First-principles data

- cadmium metaphosphate (CdP2O6) (space group No. 82), ion: Mn2+: r2SCAN+U, scaled to measurement r²SCAN+U emission energy E_em of Mn²⁺ 2.46 eV
- magnesium thioaluminate (MgAl2S4) (space group No. 166): r2SCAN+U, scaled to measurement r²SCAN+U emission energy E_em of Mn²⁺ 1.61 eV